Calculated properties

the aqueous reaction CH3C(O)OOH + SiH(OH)3 → CH3COOH + Si(OH)4, undissociated molecules at 1 mol/L in pure water, no explicit solvent / r2SCAN-D4/SMD//B3LYP-D4 (remark: checked against only a few measurements) / Δ<sub>r</sub>G(25 °C) -438.6 kJ mol⁻¹